Within GGA-PBEsol, the (100) surface plane of β-BiF3 (thickness t = 9.8 Å) is found to have a theoretical band gap Eg of 4.39 eV. The (100) surface of Pt2GeSi in Pmn21 (5.5 Å film) was studied in PET-OMAD-S (machine-learned potential), where its γ_surf equals 1.51 J m⁻². A Sn-on-Tl substitution in Li5TlIn in #160 (1 out of 4) was studied in MACE-MPA-0 (machine-learned potential), where its energy of substitution equals -0.61 eV. Within GGA-PBE, the (010) surface plane of BaPb in #63 (thickness t = 12.9 Å) is found to have a γ_surf of 0.23 J m⁻².